Computed values

| compound | space group | system | functional | result |
|---|---|---|---|---|
| AsTeSe4 (11-1) | C2/m, no. 12 | half a plane of Se termination above Se and AsTe | r2SCAN+rVV10 | work function 5.19 eV |
| RhSbSe | P213 | Se vacancy, in the growth that favours it most | r2SCAN with HSE06 band edges | defect formation energy at the valence band maximum (q = +2) 1.64 eV; defect formation energy at the valence band maximum (q = +1) 1.97 eV; defect formation energy at the valence band maximum (q = 0) 2.38 eV |
| CaGe(BO3)2 | R-3, no. 148 | point defect V_O | r2SCAN with HSE06 band edges | number of unpaired spins in charge state +2 0.00; number of unpaired spins in charge state 0 0.00; number of unpaired spins in charge state -1 1; number of unpaired spins in charge state -2 0.00 |
| WO3 | R-3c | (11-20) surface, ending in half a plane of W over O | r²SCAN | calculated E_gap at the surface 1.16 eV |